Crystal, Case, Method, Remark, Result
product complex of the gas-phase protolysis Ir(acac)(CO)2 + HCl → IrCl(CO)2 + Hacac, "singlet; Hacac: acetylacetone (enol), acac: acetylacetonate", r2SCAN-D4//ωB97X-D3(BJ), not checked against measurements, "H(298 K) − ΣH(free reactants, 298 K) -42.8 kJ mol⁻¹"
gas-phase protolysis Ir(MeCp)(chd) + HCOOH → Ir(HCOO)(chd) + MeCpH, "MeCpH: 1-methylcyclopentadiene, chd: 1,3-cyclohexadiene", PBE0-D3(BJ)//ωB97X-D3(BJ), the same calculation in ωB97M-V missed its lab check on activation energies; the saddle lies below the separated products, "Δ‡H at 298 K (singlet PES, referenced to separated reactants) 125.4 kJ mol⁻¹"
CF2 adsorbed on θ-TaN(0001) terminated by a complete layer of NH at the sites of the next N, "coverage 1.12 per nm², intact", r2SCAN+rVV10, "an idealized termination; at best metastable, as a reacted form is lower in r2SCAN+rVV10; a bond of the surface opens", "shortest interfacial C-N bond, adsorbate C to substrate N 1.25 Å; largest Δr(C–F) upon adsorption 0.028 Å"
amorphous HfSiO4, "one Ar atom, at one cell's lowest site, centred 2.76 Å from the nearest atom of the undisturbed glass, closest contact Ar to O 2.81 Å", rev-vdW-DF2 on r2SCAN+rVV10 geometries, not checked against measurements; a learned potential made the glass, E(host + dissolved gas) − E(host) − E(free gas) 0.13 eV